wurtzite Al0.75Sc0.25N with oxygen substituted on 6.25% of anion sites and a compensating cation-vacancy concentration of 2.08% of cation sites, (0001) film at +1% biaxial strain, one quasi-random Al35Sc12N45O3 cell, uniform polarization reversal through the layered hexagonal structure / DFT (PBEsol) (remark: not checked against measurements) / ΔEsw (switching barrier) 181.0 meV per formula unit / total energy change on polarization reversal with the dopant configuration frozen 8.9 meV per formula unit
wurtzite-structure AlN containing 4.17 at.% gallium and 4.17 at.% yttrium relative to total cations, stress-free, one quasi-random Al44Ga2Y2N48 cell, uniform polarization reversal through the layered hexagonal structure / DFT (LDA) (remark: not checked against measurements) / ΔEsw (switching barrier) 201.2 meV per formula unit / total energy change on polarization reversal with the dopant configuration frozen 0.9 meV per formula unit